| Formula | Space group | System | Theory | Remark | Result |
|---|---|---|---|---|---|
| LiIn₃ | Pm3̄m | - | r2SCAN+D3(BJ) | doubtful | mean Fermi velocity 11.98 10⁵ m/s |
| ordered Al₀.₅Ga₀.₅Bi | P4̄m2 | - | TPSS | doubtful | mean Fermi velocity 6.195 10⁵ m/s |
| HfRuN₂ | P3m1 | with the lattice vectors of HfNbN₂ | RPBE | - | mean Fermi velocity 2.369 10⁵ m/s |
| FePtGa2 | P4/mmm | - | SCAN | - | mean Fermi velocity 5.764 10⁵ m/s |
| L12 Fe₃Pd | Pm3̄m | - | GGA-PBE | doubtful | mean Fermi velocity 2.975 10⁵ m/s |
| L11 NiCu | - | - | r²SCAN | - | mean Fermi velocity 3.739 10⁵ m/s |
| Ge₂C | I4/mmm | - | rev-vdW-DF2 | - | mean Fermi velocity 8.697 10⁵ m/s |
| InAl₂ | I4/mmm | - | GGA-PBE | doubtful | mean Fermi velocity 11.46 10⁵ m/s |
| Li2Zn | P6/mmm | - | GGA-PBEsol | doubtful | mean Fermi velocity 6.902 10⁵ m/s |
| hcp iridium | P6₃/mmc | (112̄0)-plane biaxial strain: -1.5% | GGA-PBE | doubtful | mean Fermi velocity 5.148 10⁵ m/s |
| CsCl-type LiAg | Pm-3m | - | GGA-PBEsol | doubtful | mean Fermi velocity 8.735 10⁵ m/s |
| NiCoO₂ | R3̄m | with the lattice vectors of PtCoO₂ | vdW-DF | - | mean Fermi velocity 1.490 10⁵ m/s; largest spin moment on one atom 0.778 μB |
| FeRhAl₂ | Fm3̄m | with the lattice vectors of LiRhAl₂ | GGA-PBE | - | mean Fermi velocity 3.409 10⁵ m/s; shear modulus (Hill average) 82.48 GPa; Young's modulus (Hill average) 201.3 GPa; elastic constant C11 212.3 GPa; elastic constant C12 73.64 GPa; elastic constant C44 92.63 GPa |
| AgInSe2 | P3m1 | - | RPBE | doubtful | mean Fermi velocity 1.949 10⁵ m/s |
| TiGe | P6₃/mmc | - | r²SCAN | doubtful | mean Fermi velocity 3.041 10⁵ m/s |
| 4H-silver | - | P63/mmc before relaxation | GGA-PBEsol | doubtful | mean Fermi velocity 13.53 10⁵ m/s; energy relative to the fcc structure 0.090 meV/atom |